Simulation summary

With r²SCAN, we obtain for the LaPd₂In(101̄0) surface in P6₃/mmc, #194 (outermost layer half a plane of In, subsurface LaPd₂) a work function Φ of 3.63 eV.